Calculated properties

Calculations on C9H9N3O5 [P21] with r²SCAN+rVV10 yield a volume per atom of 9.1 Å^3/atom.
Calculations on the cesium nickel vanadium bromide CsNiVBr6 [C2] with r²SCAN+U+rVV10 yield a theoretical minimum vertical gap between the valence and conduction bands of 1.38 eV.